Within optB86b-vdW, a freestanding sheet of 3R-molybdenum disulfide (3-layer stack) (remark: doubtful) is found to have an electron affinity of 4.52 eV. Measurements on MoS2 (P63/mmc) find an electron affinity of 4 eV.
Within DFT (PBE), the (001) baddeleyite titanium dioxide surface (film thickness 5.0 Å) is found to have an electron affinity of 4.59 eV. In the lab, TiO2 (phase not stated) shows an electron affinity of 4.1 eV (from conduction band minimum versus vacuum).
the (112̄0) Na₂PdC₂ surface (P3̄m1) (film thickness 6.7 Å) was studied in DFT (PBE), where its electron affinity equals 3.45 eV.
A freestanding sheet of Hf₂ZrS₂Se₄ (Cm) (1 ML) was studied in r2SCAN+rVV10 (remark: doubtful), where its electron affinity equals 5.04 eV.
Within HSE06@PBE, a (110)-oriented film of cadmium sulfide (CdS) (approximately 10 Å thick, with Te on the outermost S sites) is found to have an electron affinity of 3.73 eV.
the (101̄0) AlVC₂ surface (P6₃mc) (film thickness 14.2 Å) was studied in DFT (PBEsol), where its electron affinity equals 5.15 eV.
A (100) slab of zirconia (ZrO₂) (P4₂/nmc) (film thickness 9.0 Å) was studied in LAK, where its electron affinity equals 1.87 eV. Measurements on ZrO2 (phase not stated) find an electron affinity of 2.5 eV.
the (112̄0) CuPt-ordered Ga₀.₅Al₀.₅As surface (R3m) (film thickness 6.0 Å) was studied in r2SCAN+rVV10, where its electron affinity equals 4.90 eV.
the (010) ordered In₀.₂₅Al₀.₇₅As surface (Cm) (film thickness 8.2 Å) was studied in DFT (PBEsol), where its electron affinity equals 4.21 eV.
A (010) slab of niobium pentoxide (Nb₂O₅) (Pmmn) (film thickness 12.9 Å) was studied in DFT (PBEsol), where its electron affinity equals 4.58 eV. In experiments on Nb2O5 (phase not stated), the electron affinity is 4.25 eV (from conduction band minimum versus vacuum).
Within HSE06@PBE, the (010) surface of M'-YTaO4 (P2/c) (16.6 Å film) is found to have an electron affinity of 2.73 eV.
Within PBEsol+D3, the (110) zinc blende gallium antimonide surface (F4̄3m) (film thickness 17.3 Å) is found to have an electron affinity of 4.09 eV. In the lab, it shows an electron affinity of 4.06 eV (single crystal, (110) face, photoelectric threshold minus gap).